{"compound": "bond-breaking step CH₃OH* → CH₂OH* + H* on fluorine-precovered rhodium (111), 11.9 F nm⁻²", "system": "lateral cell area: 1.01 nm²", "method": "r2SCAN+rVV10//rev-vdW-DF2", "remark": "the same calculation in rev-vdW-DF2 missed its lab check on clean surfaces' barriers; the barrier may be too high, as the path starts above the reactants' lowest state; only an estimate, as no saddle converged; the slab's lower magnetic state isn't used", "activation barrier relative to the adsorbed reactant [eV]": 1.42}
{"compound": "transport of a substitutional Sn atom with an accompanying vacancy on the Al sublattice along the Σ3 (111)[11̄0] symmetric tilt grain boundary of CsCl-prototype IrAl", "method": "r2SCAN", "remark": "not checked against measurements", "diffusion barrier along [11̄0] [eV]": 1.86, "diffusion barrier along [112̄] [eV]": 1.86, "excess migration barrier over bulk for the easiest direction [eV]": -0.68, "migration barrier in the easiest direction minus the bulk's, plus the segregation energy [eV]": -1.08}
{"compound": "zircon-type ZrSiO₄", "system": "P_{Si}–La_{Zr} center, charge -2, atom: P with 3 O at 1.56 to 1.58 Å and 1 Si at 2.30 Å, part of the defect", "method": "r2SCAN", "net Bader charge on P in the ground state [e]": 2.31}
{"compound": "SiHCl₃* dissociation to SiCl₃* + H* over Si-precovered, Si-terminated tetragonal WSi₂(112) (14.5 adatoms/nm²)", "system": "lateral cell area: 1.24 nm²", "method": "r2SCAN+rVV10//rev-vdW-DF2", "remark": "the same calculation in rev-vdW-DF2 missed its lab check on clean surfaces' barriers; an adsorbed state may be short-lived; the search may have missed a lower arrangement of the layer", "activation barrier relative to the adsorbed reactant [eV]": 0.46}